Formula & Space group & Functional & Result \\
\hline
Ge$_9$Sn$_2$Si & Cm, No. 8 & DFT-r2SCAN & mean distance from Si to its 4 nearest neighbours 2.430 Å; mean distance from Sn to its 4 nearest neighbours 2.606 Å \\
GeSi$_2$N$_4$ & P2$_1$/m, No. 11 & DFT-PBEsol & mean distance from Si to its 4 nearest neighbours 1.744 Å \\
HfZrSiO$_6$ & P1, No. 1 & DFT-PBEsol & mean distance from Si to its 4 nearest neighbours 1.632 Å \\
SnSi2O6 & C2 & DFT-PBE & mean distance from Si to its 4 nearest neighbours 1.646 Å \\